Computed values

| compound | space group | case | theory | remark | result | experiment |
|---|---|---|---|---|---|---|
| Sc<sub>2</sub>ZrMg | Pmmm | - | WC | doubtful: the average over energy may be far from the value at the Fermi level itself, and can even change the other way | density of states N(E) averaged over approximately E<sub>F</sub> ± 0.2 eV 1.534 states/eV per atom | - |
| delta′-Ti<sub>2</sub>N | I4<sub>1</sub>/amd | ε<sub>biax</sub> = +2% in the (001) plane | HSE06 | - | density of states N(E) averaged over approximately E<sub>F</sub> ± 0.2 eV 0.294 states/eV per atom; E(ε) − E(0) 14.93 meV atom⁻¹; average of the two in-plane principal stresses (tension taken as positive) 9.200 GPa | - |
| DyIrSi3 | I4mm | -1% uniaxial strain along [100] | PBEsol+SOC | - | density of states N(E) averaged over approximately E<sub>F</sub> ± 0.2 eV 1.538 states/eV per atom; maximum local spin moment 4.500 Bohr magnetons; maximum absolute site-resolved orbital moment m<sub>orb</sub> 2.830 Bohr magnetons | unstrained DyIrSi3 (I4mm): ordered moment 8.7 μB (for Dy, average moment, incommensurate modulated structure, 161Dy Mossbauer) |
| SrScZn<sub>2</sub>Ga<sub>2</sub> | P-3m1 | fixed SrYZn<sub>2</sub>Ga<sub>2</sub> cell | r2SCAN | - | density of states N(E) averaged over approximately E<sub>F</sub> ± 0.2 eV 0.385 states/eV per atom; Drude plasma energy ħω_p averaged over directions 3.776 eV; ab-plane unscreened plasma frequency 4.066 eV; c-axis Drude plasma frequency 3.117 eV; ρ × λ (directional average) 20.71 10⁻¹⁶ Ω m²; ρλ perpendicular to the c-axis 17.91 10⁻¹⁶ Ω m² | - |
| Au<sub>2</sub>CrO<sub>2</sub> | P-3m1 | +1% (0001) biaxial strain, out-of-plane dimension fixed | HSE06 | doubtful | density of states N(E) averaged over approximately E<sub>F</sub> ± 0.2 eV 0.238 states/eV per atom | - |
| Ni<sub>7</sub>Cu | Fm-3m | fixed Pd<sub>7</sub>Cu cell | HSE06 | doubtful | density of states N(E) averaged over approximately E<sub>F</sub> ± 0.2 eV 0.290 states/eV per atom | - |
| V<sub>5</sub>Ge | Cmmm | under 15 GPa pressure | r2SCAN | - | density of states N(E) averaged over approximately E<sub>F</sub> ± 0.2 eV 0.776 states/eV per atom | - |
| LaBiRuAlO<sub>6</sub> | R3 | under 3 GPa pressure | BEEF-vdW | - | density of states N(E) averaged over approximately E<sub>F</sub> ± 0.2 eV 0.461 states/eV per atom; spin polarization near E<sub>F</sub> -95.26 %; maximum local spin moment 0.733 Bohr magnetons | - |
| ordered Au<sub>2</sub>AgZn<sub>0.5</sub>Cd<sub>0.5</sub> | I4/mmm | uniaxial [110] strain of +1% | HSE03 | - | density of states N(E) averaged over approximately E<sub>F</sub> ± 0.2 eV 0.229 states/eV per atom; E(ε) − E(0) 0.418 meV atom⁻¹; uniaxial stress σ (positive in tension) 0.754 GPa | - |
| BaZn3Si | R3m | on the lattice of BaAu3Si | BEEF-vdW | doubtful | density of states N(E) averaged over approximately E<sub>F</sub> ± 0.2 eV 0.583 states/eV per atom | - |
| Ni2Al | P-62m | - | AM05 | - | density of states N(E) averaged over approximately E<sub>F</sub> ± 0.2 eV 0.649 states/eV per atom | - |
| TiNiSi<sub>2</sub> | Pmn2<sub>1</sub> | - | optB86b-vdW | - | density of states N(E) averaged over approximately E<sub>F</sub> ± 0.2 eV 0.372 states/eV per atom | - |
| ZrAgAl<sub>2</sub> | P4/mmm | - | SCAN | - | density of states N(E) averaged over approximately E<sub>F</sub> ± 0.2 eV 0.380 states/eV per atom; mean Fermi velocity ⟨v<sub>F</sub>⟩ 6.036 10⁵ m/s | - |
| NbTaCo | Imma | - | HSE06 | doubtful: a missing or small moment may come from starting with too little spin, or none | density of states N(E) averaged over approximately E<sub>F</sub> ± 0.2 eV 0.628 states/eV per atom | - |
| Rb2SrIn | P4/mmm | - | HSE06 | doubtful | density of states N(E) averaged over approximately E<sub>F</sub> ± 0.2 eV 1.114 states/eV per atom; mean Fermi velocity ⟨v<sub>F</sub>⟩ 2.827 10⁵ m/s | - |
| W<sub>2</sub>VSi<sub>2</sub>Ge | Cmmm | - | vdW-DF-cx | - | density of states N(E) averaged over approximately E<sub>F</sub> ± 0.2 eV 0.670 states/eV per atom | - |
| YTiIr<sub>2</sub>Al | I-4m2 | - | AM05 | - | density of states N(E) averaged over approximately E<sub>F</sub> ± 0.2 eV 0.748 states/eV per atom | - |
| CrIr3 | Pm-3m | +3% uniaxial strain along [111] | vdW-DF | - | density of states N(E) averaged over approximately E<sub>F</sub> ± 0.2 eV 0.819 states/eV per atom; mean Fermi velocity ⟨v<sub>F</sub>⟩ 5.218 10⁵ m/s; spin polarization near E<sub>F</sub> 38.71 %; maximum local spin moment 2.010 Bohr magnetons; E(ε) − E(0) 19.77 meV atom⁻¹; uniaxial stress σ (positive in tension) 13.91 GPa | - |
| Dy<sub>2</sub>CN<sub>2</sub>O<sub>2</sub> | P-3m1 | fixed La<sub>2</sub>CN<sub>2</sub>O<sub>2</sub> cell | PBEsol | - | density of states N(E) averaged over approximately E<sub>F</sub> ± 0.2 eV 2.016 states/eV per atom; spin polarization near E<sub>F</sub> -100 %; maximum local spin moment 4.808 Bohr magnetons | - |
| hexagonal Ni<sub>3</sub>Sn | - | uniaxial [1-100] strain of -2.4% | HSEsol+SOC | - | density of states N(E) averaged over approximately E<sub>F</sub> ± 0.2 eV 0.308 states/eV per atom; E(ε) − E(0) 5.522 meV atom⁻¹; uniaxial stress σ (positive in tension) -6.168 GPa | - |
| ZrNiCuAl | F-43m | - | SCAN | - | density of states N(E) averaged over approximately E<sub>F</sub> ± 0.2 eV 0.425 states/eV per atom; mean Fermi velocity ⟨v<sub>F</sub>⟩ 3.977 10⁵ m/s | - |
| Ti2Au2C | R-3m | - | HSE12s+SOC | - | density of states N(E) averaged over approximately E<sub>F</sub> ± 0.2 eV 0.320 states/eV per atom | - |
| AlGeTe2 | R-3m | on the lattice of InGeTe2 | optB86b-vdW | - | density of states N(E) averaged over approximately E<sub>F</sub> ± 0.2 eV 0.429 states/eV per atom; mean Fermi velocity ⟨v<sub>F</sub>⟩ 6.960 10⁵ m/s | - |
| Au3Ag | Pmm2 | at 4.5 GPa | r²SCAN-L | - | density of states N(E) averaged over approximately E<sub>F</sub> ± 0.2 eV 0.318 states/eV per atom; mean Fermi velocity ⟨v<sub>F</sub>⟩ 10.87 10⁵ m/s | - |
| TaW<sub>2</sub>Nb<sub>2</sub> | I4/mmm | - | LDA (VWN) | - | density of states N(E) averaged over approximately E<sub>F</sub> ± 0.2 eV 0.837 states/eV per atom | - |
| ScAuTe3 | Cmc21 | - | SOGGA11 | - | density of states N(E) averaged over approximately E<sub>F</sub> ± 0.2 eV 0.470 states/eV per atom | - |
| NiAu<sub>3</sub> | P4/mmm | ε<sub>biax</sub> = -3% in the (001) plane | PBEsol | - | density of states N(E) averaged over approximately E<sub>F</sub> ± 0.2 eV 0.609 states/eV per atom; mean Fermi velocity ⟨v<sub>F</sub>⟩ 5.177 10⁵ m/s; E(ε) − E(0) 5.581 meV atom⁻¹; average of the two in-plane principal stresses (tension taken as positive) -2.002 GPa | - |
| MgPtAgIn | F-43m | fixed MgPtCuIn cell | PBEsol | - | density of states N(E) averaged over approximately E<sub>F</sub> ± 0.2 eV 0.275 states/eV per atom; mean Fermi velocity ⟨v<sub>F</sub>⟩ 12.03 10⁵ m/s; Drude plasma energy ħω_p averaged over directions 8.074 eV; ρ × λ (directional average) 9.129 10⁻¹⁶ Ω m² | - |
| 1T-TaS<sub>2</sub> | - | - | r²SCAN+D3(BJ) | - | density of states N(E) averaged over approximately E<sub>F</sub> ± 0.2 eV 0.502 states/eV per atom; mean Fermi velocity ⟨v<sub>F</sub>⟩ 5.355 10⁵ m/s | - |
| CaAgIn | I4/mmm | - | LDA | - | density of states N(E) averaged over approximately E<sub>F</sub> ± 0.2 eV 0.404 states/eV per atom | - |
| Ta<sub>4</sub>GaSi | I422 | fixed Zr<sub>4</sub>GaSi cell | vdW-DF-cx | - | density of states N(E) averaged over approximately E<sub>F</sub> ± 0.2 eV 0.667 states/eV per atom | - |
| YZr<sub>2</sub>Ni | P4mm | - | MS-PBEl | - | density of states N(E) averaged over approximately E<sub>F</sub> ± 0.2 eV 0.890 states/eV per atom; mean Fermi velocity ⟨v<sub>F</sub>⟩ 3.040 10⁵ m/s | - |